Calculated properties

Formula; Symmetry; System; Functional; Remark; Result
ZrNbFe2; #123; -; DFT (PBEsol); -; "DOS near E_F (about ±0.2 eV) 0.761 states/eV per atom; average Fermi velocity 3.272 10⁵ m/s; spin polarization around the Fermi energy 59.05 %; shear modulus (VRH average) 58.49 GPa; E_VRH 159.0 GPa; elastic modulus C11 302.1 GPa"
Co4Ti3Ni; #229; -; vdW-DF-cx; -; "DOS near E_F (about ±0.2 eV) 1.002 states/eV per atom; spin polarization around the Fermi energy -18.51 %; maximum atom-resolved spin moment 0.225 μB"
HfV2C; Cmmm; -; PBEsol+SOC; -; DOS near E_F (about ±0.2 eV) 0.829 states/eV per atom
Ti2PdZn; #139; -; vdW-DF3-opt1; -; "DOS near E_F (about ±0.2 eV) 1.096 states/eV per atom; average Fermi velocity 3.810 10⁵ m/s"
InAgSn8; #21; -; MS-B86bl; -; DOS near E_F (about ±0.2 eV) 0.486 states/eV per atom
Y6Al2O; #225; -; revTPSS; doubtful: the average over energy may be far from the value at the Fermi level itself, and can even change the other way; DOS near E_F (about ±0.2 eV) 0.836 states/eV per atom
Cu2Sn; #164; in the Cu2Al lattice; MS-PBEl; -; DOS near E_F (about ±0.2 eV) 0.290 states/eV per atom
SrMgPdGe2; I-4m2; -; HSE03; -; "DOS near E_F (about ±0.2 eV) 0.294 states/eV per atom; shear modulus (VRH average) 43.68 GPa; E_VRH 108.3 GPa; elastic modulus C11 119.3 GPa; elastic modulus C12 32.76 GPa; elastic modulus C13 46.31 GPa"